DFT results

clean Ru(0001) vs. amorphous SiO2 with 4.1 OH/nm², initial uptake of (2,4-dimethylpentadienyl)(ethylcyclopentadienyl)ruthenium after the inhibitor bis(dimethylamino)dimethylsilane (100 Pa; a layer with a one-molecule gap in each cell wherever it stays), p_precursor = 10 Pa | transition-state theory on optB88-vdW//r²SCAN+rVV10 (no better than guessing on published processes) (remark: r2SCAN+rVV10 missed its lab check on sticking probabilities; first steps on ideal surfaces, not a film's selectivity; one patch of a glass that a learned potential made; the slab has a lower form; this approach missed its lab check on selectivity; uptake on Ru(0001) may be too high; uptake on SiO2 is rough) | log10 of the relative uptake rate on Ru(0001) versus SiO2 at 150 °C: 9.0 | log10 of the relative uptake rate on Ru(0001) versus SiO2 at 250 °C: 7.1 | log10 of the relative uptake rate on Ru(0001) versus SiO2 at 350 °C: 5.8